Calculated properties

crystal	space group	system	functional	remark	classical capture barrier from the configuration-coordinate curves (hole capture at charge +1) [eV]	Marcus capture barrier (hole capture at charge +1) [eV]
monoclinic HfO2	P21/c	B_i defect, μ_tot(q = +2) = 1 μB, μ_tot(q = +1) = 0 μB, q = +2 in a metastable atomic configuration	DFT-r2SCAN	one charge is never the lowest (negative U); the host also self-traps holes; such barriers missed their lab check, and real ones can be far lower	0.20	0.18